r2SCANh gives scheelite-type lanthanum arsenate a theoretical minimum vertical gap between the valence and conduction bands of 6.10 eV, a theoretical band gap with SOC of 6.09 eV, a crystallographic density D$_{x}$ of 5.80 g/cm3 and a decomposition energy ΔE$_{d}$ (compound minus competing phases) of 6 meV/atom.